Computed values

elemental silicon, hydrogen interstitial complexed with substitutional tellurium, in its lowest form at each charge | DD-r2SCAN | relaxation volume (charge +1, Fermi level at the valence band top) 16.3 Å³ | relaxation volume (charge +1, Fermi level at the conduction band bottom) 13.5 Å³ | slope of the formation energy with tensile biaxial strain in the (001) plane (charge +1, Fermi level at the valence band top) -127 meV/% | slope of the formation energy with tensile strain under uniaxial stress along [110] (charge +1, Fermi level at the valence band top, minimum over orientations) -71 meV/% | slope of the formation energy with tensile strain under uniaxial stress along [110] (charge +1, Fermi level at the valence band top, maximum over orientations) -48 meV/%
otherwise clean AlSb(110) surface, reaction PH3(g) + Cl* → PH2* + HCl(g) (exchange with a surface group; the molecule's H atom bonds to the surface group's Cl atom, and the rest of the molecule stays on the surface) at a surface Al atom, a neighbouring Sb bears H, 1.61 nm² cell | r2SCAN+rVV10 | zero-point correction to the adsorption energy before reaction 0.08 eV | zero-point correction to the reaction energy (from the separated reactants to the separated products) -0.04 eV
TiI adsorbed on Al-terminated γ-TiAl(110) precovered with 17.5 Al per nm², 1.37 nm² cell | RPBE//rev-vdW-DF2 (remark: the same calculation in rev-vdW-DF2 missed its lab check on clean surfaces) | formation energy (against Ti(s), HI(g) and H2(g)) -1.45 eV | change in adsorption energy from the clean surface (positive if weaker) 0.12 eV
amorphous indium gallium zinc oxide with an atomic ratio of In:Ga:Zn = 1:1:2, O atom (neighbours Ga at 1.76 Å (which has 3 O), Zn at 1.97 Å (4 O), Zn at 2.02 Å (5 O); 2.72 Å from the defect) at an O vacancy holding one H (charge +1; as H on metal; the missing O was bonded to 2 Ga and 1 Zn; nearest metals Ga at 1.7 Å, Zn at 2.1 Å, Ga at 2.4 Å, Zn at 3.5 Å and Zn at 3.6 Å) | HSE06 on r2SCAN geometries (remark: such values missed their lab check; a learned potential made the glass) | quadrupole coupling C_Q of ¹⁷O -4.34 MHz | field-gradient asymmetry η 0.23
bilayer of GaSe-type GaInSe2 (Se-In-Ga-Se from the bottom) on SnSe2 sliding from AbC AbbA to AbC BccB stacking, sites lettered from the bottom, anions in capitals, strained to a common lattice | LDA (remark: not checked against measurements; the LDA lacks long-range dispersion) | interlayer binding energy (in AbC AbbA stacking) 11.40 meV/Å²
reactant-side complex (gas-phase protolysis, InF3 + CH3CH2OH → In(CH3CH2O)F2 + HF), singlet | ωB97X-D3(BJ) | entropy at 298 K and 1 bar relative to the separated reactants -141.9 J/(mol K) | total Hirshfeld charge on the first reactant's atoms -0.30 e
antiferroelectric lead zirconium oxide, magnesium-for-lead substitution, on the 4g site with 4 O neighbours at a mean 2.50 Å | DD-RSH-CAM (remark: the carriers may be the host's own) | transition level above valence band (+2/0) 0.72 eV | transition level below conduction band (0/-2) 0.67 eV
bare Rh(111) surface, N atom (in C8H24N4Ta; bonded to 2 C and Ta; N-C 1.44 Å, N-Ta 2.06 Å) of reacted Ta(NMe2)5 (split into C8H24N4Ta (on Rh) and C2H6N (on Rh)), coverage 1.01 per nm² | r2SCAN ΔSCF on r2SCAN+rVV10 geometries (remark: not checked against measurements; other products may be lower; the hole is probably overscreened in this small cell; a charge-transfer final state, so the main line may lie higher) | core-level N 1s binding-energy shift (relative to N bonded to 2 C and Ta in gaseous Ta(NMe2)5, a mean over 5 such atoms, after adding the adsorbate-free surface's work function) 0.17 eV | final-state (screening) part of the N 1s shift (relative to N bonded to 2 C and Ta in gaseous Ta(NMe2)5, a mean over 5 such atoms, after adding the adsorbate-free surface's work function) -1.61 eV